Computed values

Within r²SCAN, phosphorus in an interstitial position (P$_\text{i}$) in cubic BAs [F$\bar{4}$3m] (minimum-energy geometry along the jump path) (remark: a rival form or path lies close; not checked against measurements) is found to have a relaxation volume (charge +1, Fermi level at the valence band top) of 27.3 Å³ and a relaxation volume (charge +1, Fermi level at the conduction band bottom) of 26.2 Å³.
Co diffusion along the coincidence interface of Ru(0001) with N-terminated TiN(111) (near-coincidence 16:13 cell, rotated through 13.9°, TiN layer under 0.3% and 0.3% in-plane strain) was studied in r²SCAN (remark: this method missed its lab check; an idealized interface), where its migration barrier of the pair of substitutional Co and a vacancy on Ru sites (along [2-1-10]) equals 2.16 eV, its migration barrier of the pair of substitutional Co and a vacancy on Ru sites (along [01-10]) equals 2.16 eV, its migration barrier of the Co interstitial or interstitialcy (along [2-1-10]) equals 2.14 eV and its migration barrier of the Co interstitial or interstitialcy (along [01-10]) equals 2.14 eV.